Relaxed structures from a DFT study of the etch step *CoCl + *Cl → CoCl2(g) (the Co is an adatom, and takes Cl from the terrace) on Co(0001) with 4.8 Cl per nm² on its terrace

They can include metastable forms and reference structures, such as a clean host or a free molecule. Learned potentials proposed many of the starting structures, and made any amorphous part.

A slab (Cl5Co65, net moment 118.5 μB), relaxed in r2SCAN+rVV10 with the first 32 atoms held:
70
Lattice="9.8533 0 0 -4.9267 8.5332 0 0 0 22.5" pbc="T T F"
Co 0 1.422 6
Co 2.463 1.422 6
Co 4.927 1.422 6
Co 7.39 1.422 6
Co -1.232 3.555 6
Co 1.232 3.555 6
Co 3.695 3.555 6
Co 6.158 3.555 6
Co -2.463 5.689 6
Co 0 5.689 6
Co 2.463 5.689 6
Co 4.927 5.689 6
Co -3.695 7.822 6
Co -1.232 7.822 6
Co 1.232 7.822 6
Co 3.695 7.822 6
Co 1.232 0.711 8.001
Co 3.695 0.711 8.001
Co 6.158 0.711 8.001
Co 8.622 0.711 8.001
Co 0 2.844 8.001
Co 2.463 2.844 8.001
Co 4.927 2.844 8.001
Co 7.39 2.844 8.001
Co -1.232 4.978 8.001
Co 1.232 4.978 8.001
Co 3.695 4.978 8.001
Co 6.158 4.978 8.001
Co -2.463 7.111 8.001
Co 0 7.111 8.001
Co 2.463 7.111 8.001
Co 4.927 7.111 8.001
Co 2.448 1.415 10.032
Co 4.934 1.414 10.02
Co -1.229 3.563 10.037
Co 3.682 3.552 10.045
Co 6.151 3.576 10.023
Co 2.435 5.711 10.032
Co -0.014 1.422 10.092
Co 7.396 1.411 10.09
Co 1.216 3.573 10.062
Co -2.475 5.682 10.103
Co -0.005 5.699 10.088
Co 4.936 5.694 10.057
Co -3.699 7.831 10.07
Co -1.237 7.808 10.066
Co 1.214 7.825 10.091
Co 3.7 7.835 10.1
Co 3.698 0.737 11.94
Co 7.36 2.886 11.922
Co 3.65 5.011 11.928
Co 1.261 0.735 12.016
Co 6.135 0.73 12.032
Co 2.468 2.839 11.974
Co 4.955 2.821 11.961
Co -0.015 2.855 11.998
Co -1.248 4.931 12.007
Co -2.487 7.135 12.013
Co 2.488 7.112 12.001
Co 4.943 7.082 12.006
Co 1.279 4.951 12.057
Co 6.12 4.962 12.119
Co -0.049 7.131 12.056
Co 8.58 0.708 12.193
Co 3.771 3.643 13.735
Cl 0.202 1.567 13.899
Cl -0.051 5.629 13.86
Cl -3.659 6.479 13.896
Cl 2.202 8.387 13.903
Cl 3.693 3.791 15.819

A slab (Cl5Co65, net moment 118.3 μB), relaxed in r2SCAN+rVV10 with the first 32 atoms held:
70
Lattice="9.8533 0 0 -4.9267 8.5332 0 0 0 22.5" pbc="T T F"
Co 0 1.422 6
Co 2.463 1.422 6
Co 4.927 1.422 6
Co 7.39 1.422 6
Co -1.232 3.555 6
Co 1.232 3.555 6
Co 3.695 3.555 6
Co 6.158 3.555 6
Co -2.463 5.689 6
Co 0 5.689 6
Co 2.463 5.689 6
Co 4.927 5.689 6
Co -3.695 7.822 6
Co -1.232 7.822 6
Co 1.232 7.822 6
Co 3.695 7.822 6
Co 1.232 0.711 8.001
Co 3.695 0.711 8.001
Co 6.158 0.711 8.001
Co 8.622 0.711 8.001
Co 0 2.844 8.001
Co 2.463 2.844 8.001
Co 4.927 2.844 8.001
Co 7.39 2.844 8.001
Co -1.232 4.978 8.001
Co 1.232 4.978 8.001
Co 3.695 4.978 8.001
Co 6.158 4.978 8.001
Co -2.463 7.111 8.001
Co 0 7.111 8.001
Co 2.463 7.111 8.001
Co 4.927 7.111 8.001
Co 0.003 1.433 10.047
Co 7.37 1.43 10.048
Co 3.685 3.536 10.011
Co -0.02 5.706 10.036
Co 2.457 5.694 10.038
Co 3.707 7.824 10.026
Co 2.477 1.42 10.099
Co 4.912 1.407 10.096
Co 1.234 3.541 10.06
Co -1.23 3.557 10.079
Co 6.164 3.57 10.053
Co -2.459 5.689 10.082
Co 4.942 5.71 10.063
Co -3.701 7.833 10.086
Co -1.247 7.838 10.12
Co 1.221 7.827 10.065
Co 8.611 0.691 11.922
Co 4.941 2.874 11.93
Co 3.713 4.928 11.924
Co 1.225 4.994 11.947
Co 1.192 0.734 11.996
Co 6.173 0.725 12.035
Co -0.001 2.839 12.009
Co 7.355 2.826 12.031
Co -1.19 5.01 12.031
Co 6.137 4.984 12.028
Co -2.489 7.082 12.01
Co 0.021 7.103 12.048
Co 2.504 7.125 11.955
Co 2.466 2.927 12.066
Co 4.904 7.108 12.102
Co 3.709 0.7 12.184
Co 2.531 5.615 13.73
Cl 2.185 1.548 13.894
Cl -1.239 3.538 13.854
Cl -3.625 6.398 13.901
Cl 0.209 8.456 13.92
Cl 2.542 5.513 15.82

A slab (Cl5Co65, net moment 118.3 μB), relaxed in r2SCAN+rVV10 with the first 32 atoms held:
70
Lattice="9.8533 0 0 -4.9267 8.5332 0 0 0 22.5" pbc="T T F"
Co 0 1.422 6
Co 2.463 1.422 6
Co 4.927 1.422 6
Co 7.39 1.422 6
Co -1.232 3.555 6
Co 1.232 3.555 6
Co 3.695 3.555 6
Co 6.158 3.555 6
Co -2.463 5.689 6
Co 0 5.689 6
Co 2.463 5.689 6
Co 4.927 5.689 6
Co -3.695 7.822 6
Co -1.232 7.822 6
Co 1.232 7.822 6
Co 3.695 7.822 6
Co 1.232 0.711 8.001
Co 3.695 0.711 8.001
Co 6.158 0.711 8.001
Co 8.622 0.711 8.001
Co 0 2.844 8.001
Co 2.463 2.844 8.001
Co 4.927 2.844 8.001
Co 7.39 2.844 8.001
Co -1.232 4.978 8.001
Co 1.232 4.978 8.001
Co 3.695 4.978 8.001
Co 6.158 4.978 8.001
Co -2.463 7.111 8.001
Co 0 7.111 8.001
Co 2.463 7.111 8.001
Co 4.927 7.111 8.001
Co 1.238 3.535 10.037
Co -0.029 5.696 10.031
Co 2.458 5.704 10.042
Co 4.948 5.689 10.006
Co -0.015 1.403 10.056
Co 2.45 1.429 10.095
Co 4.935 1.423 10.071
Co 7.388 1.427 10.084
Co 3.685 3.53 10.068
Co -1.246 3.565 10.053
Co 6.15 3.553 10.084
Co -2.473 5.693 10.089
Co -3.688 7.843 10.052
Co -1.234 7.842 10.076
Co 1.229 7.806 10.094
Co 3.671 7.817 10.086
Co -0.019 2.852 11.935
Co 1.203 4.99 11.914
Co 3.729 5.025 11.918
Co 4.949 7.104 11.927
Co 1.196 0.705 12.038
Co 3.723 0.745 12.013
Co 6.148 0.675 12.01
Co 8.623 0.707 12.041
Co 4.916 2.839 12.04
Co 7.428 2.86 12.031
Co -1.209 4.984 12.022
Co 6.124 5.003 12.029
Co -2.477 7.099 12.017
Co -0.04 7.103 12.016
Co 2.45 2.934 12.137
Co 2.469 7.068 12.152
Co 2.477 4.84 13.77
Cl 7.382 0.085 13.892
Cl 2.454 1.348 13.876
Cl 6.176 3.56 13.869
Cl -1.259 6.408 13.88
Cl 2.505 5.152 15.837

A slab (Cl3Co64, net moment 115.4 μB), relaxed in r2SCAN+rVV10 with the first 32 atoms held:
67
Lattice="9.8533 0 0 -4.9267 8.5332 0 0 0 22.5" pbc="T T F"
Co 0 1.422 6
Co 2.463 1.422 6
Co 4.927 1.422 6
Co 7.39 1.422 6
Co -1.232 3.555 6
Co 1.232 3.555 6
Co 3.695 3.555 6
Co 6.158 3.555 6
Co -2.463 5.689 6
Co 0 5.689 6
Co 2.463 5.689 6
Co 4.927 5.689 6
Co -3.695 7.822 6
Co -1.232 7.822 6
Co 1.232 7.822 6
Co 3.695 7.822 6
Co 1.232 0.711 8.001
Co 3.695 0.711 8.001
Co 6.158 0.711 8.001
Co 8.622 0.711 8.001
Co 0 2.844 8.001
Co 2.463 2.844 8.001
Co 4.927 2.844 8.001
Co 7.39 2.844 8.001
Co -1.232 4.978 8.001
Co 1.232 4.978 8.001
Co 3.695 4.978 8.001
Co 6.158 4.978 8.001
Co -2.463 7.111 8.001
Co 0 7.111 8.001
Co 2.463 7.111 8.001
Co 4.927 7.111 8.001
Co 2.456 1.428 10.038
Co 1.224 3.561 10.034
Co 2.461 5.708 10.048
Co 4.929 5.686 10.045
Co -3.687 7.826 10.046
Co -0.016 1.417 10.051
Co 4.939 1.431 10.061
Co 7.39 1.431 10.098
Co -1.249 3.568 10.062
Co 3.696 3.551 10.06
Co 6.153 3.555 10.087
Co -2.472 5.691 10.101
Co -0.006 5.694 10.078
Co -1.232 7.823 10.072
Co 1.223 7.823 10.086
Co 3.685 7.834 10.075
Co 3.687 0.753 11.945
Co 3.667 4.99 11.947
Co 4.953 7.105 11.942
Co 1.22 0.716 11.956
Co 6.144 0.691 12.02
Co -0.006 2.844 11.951
Co 2.448 2.843 11.963
Co 4.884 2.826 12.045
Co 7.425 2.871 12.041
Co -1.198 4.983 12.032
Co 1.262 4.956 11.957
Co 6.109 5.009 12.035
Co -2.475 7.129 12.048
Co -0.032 7.111 12.035
Co 2.468 7.102 12.04
Co 8.629 0.72 12.061
Cl 6.133 3.568 13.869
Cl -1.237 6.408 13.895
Cl 2.447 8.523 13.885

A slab (Cl5Co65, net moment 118.4 μB), relaxed in r2SCAN+rVV10 with the first 32 atoms held:
70
Lattice="9.8533 0 0 -4.9267 8.5332 0 0 0 22.5" pbc="T T F"
Co 0 1.422 6
Co 2.463 1.422 6
Co 4.927 1.422 6
Co 7.39 1.422 6
Co -1.232 3.555 6
Co 1.232 3.555 6
Co 3.695 3.555 6
Co 6.158 3.555 6
Co -2.463 5.689 6
Co 0 5.689 6
Co 2.463 5.689 6
Co 4.927 5.689 6
Co -3.695 7.822 6
Co -1.232 7.822 6
Co 1.232 7.822 6
Co 3.695 7.822 6
Co 1.232 0.711 8.001
Co 3.695 0.711 8.001
Co 6.158 0.711 8.001
Co 8.622 0.711 8.001
Co 0 2.844 8.001
Co 2.463 2.844 8.001
Co 4.927 2.844 8.001
Co 7.39 2.844 8.001
Co -1.232 4.978 8.001
Co 1.232 4.978 8.001
Co 3.695 4.978 8.001
Co 6.158 4.978 8.001
Co -2.463 7.111 8.001
Co 0 7.111 8.001
Co 2.463 7.111 8.001
Co 4.927 7.111 8.001
Co -0.014 1.384 10.031
Co 1.241 3.551 10.033
Co 2.479 5.718 10
Co 4.942 5.691 10.047
Co 2.434 1.448 10.096
Co 4.929 1.427 10.054
Co 7.381 1.431 10.089
Co 3.669 3.538 10.083
Co -1.261 3.571 10.051
Co 6.139 3.552 10.082
Co -2.463 5.679 10.106
Co -0.031 5.687 10.063
Co -3.69 7.824 10.074
Co -1.24 7.829 10.053
Co 1.218 7.819 10.08
Co 3.692 7.823 10.084
Co 3.701 0.729 11.935
Co -0.029 2.807 11.895
Co 1.302 5.031 11.877
Co 3.683 4.99 11.928
Co 1.198 0.735 12.039
Co 6.136 0.68 12.021
Co 8.587 0.737 12.029
Co 4.897 2.825 12.025
Co 6.147 4.979 12.016
Co -2.442 7.108 12.016
Co -0.04 7.106 12.013
Co 2.476 7.115 12.032
Co 4.914 7.069 12.01
Co 7.43 2.862 12.062
Co -1.179 4.973 12.126
Co 2.448 2.848 12.173
Co 0.606 3.969 13.781
Cl 6.113 3.568 13.88
Cl -3.713 7.79 13.863
Cl 2.446 8.519 13.888
Cl -0.569 5.862 14.226
Cl 2.273 2.795 14.56

A slab (Cl5Co65, net moment 118 μB), relaxed in r2SCAN+rVV10 with the first 32 atoms held:
70
Lattice="9.8533 0 0 -4.9267 8.5332 0 0 0 22.5" pbc="T T F"
Co 0 1.422 6
Co 2.463 1.422 6
Co 4.927 1.422 6
Co 7.39 1.422 6
Co -1.232 3.555 6
Co 1.232 3.555 6
Co 3.695 3.555 6
Co 6.158 3.555 6
Co -2.463 5.689 6
Co 0 5.689 6
Co 2.463 5.689 6
Co 4.927 5.689 6
Co -3.695 7.822 6
Co -1.232 7.822 6
Co 1.232 7.822 6
Co 3.695 7.822 6
Co 1.232 0.711 8.001
Co 3.695 0.711 8.001
Co 6.158 0.711 8.001
Co 8.622 0.711 8.001
Co 0 2.844 8.001
Co 2.463 2.844 8.001
Co 4.927 2.844 8.001
Co 7.39 2.844 8.001
Co -1.232 4.978 8.001
Co 1.232 4.978 8.001
Co 3.695 4.978 8.001
Co 6.158 4.978 8.001
Co -2.463 7.111 8.001
Co 0 7.111 8.001
Co 2.463 7.111 8.001
Co 4.927 7.111 8.001
Co 2.458 1.402 10.036
Co 3.71 3.541 10.046
Co -2.463 5.692 10.05
Co 2.434 5.683 10.04
Co 4.937 5.711 10.022
Co 3.705 7.835 10.048
Co 0.01 1.427 10.092
Co 4.917 1.444 10.105
Co 7.382 1.421 10.076
Co -1.237 3.55 10.06
Co 6.148 3.544 10.085
Co 1.21 3.589 10.073
Co 0.021 5.699 10.082
Co -3.695 7.826 10.086
Co -1.237 7.819 10.085
Co 1.223 7.844 10.058
Co 2.447 2.82 11.932
Co -1.224 5.004 11.94
Co 3.687 5.029 11.896
Co 2.483 7.105 11.923
Co 1.271 0.734 12.041
Co 3.701 0.739 12.028
Co 6.132 0.696 12.028
Co 8.593 0.712 12.012
Co 0.002 2.824 12.042
Co 7.404 2.852 12.015
Co 6.141 4.968 11.959
Co -2.466 7.066 12.026
Co -0.005 7.122 12.022
Co 4.884 7.107 12.029
Co 4.924 2.905 12.132
Co 1.226 4.969 12.152
Co 3.032 3.994 13.85
Cl 8.587 2.105 13.884
Cl -3.707 7.787 13.868
Cl -0.007 8.511 13.888
Cl 5.101 3.518 14.406
Cl 1.158 4.911 14.508

A slab (Cl5Co65, net moment 118.1 μB), relaxed in r2SCAN+rVV10 with the first 32 atoms held:
70
Lattice="9.8533 0 0 -4.9267 8.5332 0 0 0 22.5" pbc="T T F"
Co 0 1.422 6
Co 2.463 1.422 6
Co 4.927 1.422 6
Co 7.39 1.422 6
Co -1.232 3.555 6
Co 1.232 3.555 6
Co 3.695 3.555 6
Co 6.158 3.555 6
Co -2.463 5.689 6
Co 0 5.689 6
Co 2.463 5.689 6
Co 4.927 5.689 6
Co -3.695 7.822 6
Co -1.232 7.822 6
Co 1.232 7.822 6
Co 3.695 7.822 6
Co 1.232 0.711 8.001
Co 3.695 0.711 8.001
Co 6.158 0.711 8.001
Co 8.622 0.711 8.001
Co 0 2.844 8.001
Co 2.463 2.844 8.001
Co 4.927 2.844 8.001
Co 7.39 2.844 8.001
Co -1.232 4.978 8.001
Co 1.232 4.978 8.001
Co 3.695 4.978 8.001
Co 6.158 4.978 8.001
Co -2.463 7.111 8.001
Co 0 7.111 8.001
Co 2.463 7.111 8.001
Co 4.927 7.111 8.001
Co 2.444 1.407 10.025
Co 3.702 3.545 10.047
Co 4.943 5.698 10.03
Co -0.003 1.423 10.077
Co 4.926 1.445 10.064
Co 7.387 1.422 10.052
Co -1.231 3.558 10.064
Co 1.216 3.579 10.079
Co 6.136 3.567 10.088
Co -2.462 5.684 10.076
Co 0.008 5.693 10.114
Co 2.429 5.691 10.069
Co -3.69 7.827 10.063
Co -1.226 7.807 10.061
Co 1.223 7.826 10.081
Co 3.68 7.821 10.058
Co 3.672 0.725 11.928
Co 2.475 2.813 11.923
Co 7.374 2.845 11.938
Co 3.7 5.008 11.929
Co 4.91 7.105 11.936
Co 1.257 0.69 12.039
Co 8.605 0.702 11.997
Co 6.154 0.757 11.998
Co -0.017 2.863 12.049
Co -1.208 4.955 12.025
Co 6.119 4.99 12.04
Co -0.008 7.124 12.032
Co -2.461 7.156 12.021
Co 4.935 2.839 12.115
Co 1.242 4.936 12.132
Co 2.504 7.091 12.051
Cl 1.241 7.935 13.85
Cl -0.048 1.333 13.865
Co 3.102 3.901 13.868
Cl -2.444 5.725 13.857
Cl 4.939 2.9 14.48
Cl 1.149 4.637 14.489
